DFT (r2SCAN) run on AlScP2 (P3m1) finished: enthalpy of formation = -0.90 eV atom⁻¹
MACE-MPA-0 (machine-learned potential) run on Fe2BiScO6 (R3) finished: single-crystal elastic constant C44 = 51.07 GPa
GFN1-xTB (tight binding) run on Al5InP6 (Cm) (remark: without LO-TO splitting) finished: highest optical phonon frequency at Γ = 393 cm^-1
PET-MAD-S 1.6 (machine-learned potential) run on Tl4AgScH8 (Cmmm) finished: lowest ω_opt(Γ) (< 0 if imaginary) = -492.0 cm^-1